First-principles data

r²SCAN+rVV10 gives HF adsorbed at 3.1 nm⁻² on hydroxylated bixbyite Y2O3(111) bearing 3.1 bridge-bonded OH per nm² (1.94 nm² cell) (remark: a rebuilt layer, which a real surface needn't reach; from a provisional projection) an average F-Y ICOHP for added F bonded to 4 Y (at least one of them more than 0.6 Å above the F) of -2.30 eV and a bond order (ICOBI) averaged over the bonds from added F to its Y neighbours (4 bonded, one or more over 0.6 Å higher than the F) of 0.22.